Calculated properties

With r2SCAN+rVV10, we obtain for a slab model of the orthorhombic Pca21 ZrO2 (100) surface (free-standing, 6 cation layers) (polar axis ∥ c, uncapped, 1×2 cell, Zr-site Lu doping in the first subsurface cation plane, 2 Lu and 1 O vacancy per 51 Å²) (remark: not checked against measurements; the doped film is only metastable) an effective coordination number averaged over Lu sites of 5.75, an average bond length around lutetium of 2.176 Å, an average Bader charge of Lu of 2.10 e, a shortest Lu–Lu distance of 3.74 Å, a shortest Lu–V_O distance of 2.09 Å and an average change in host bond vectors far from the dopant sites of 0.02 Å.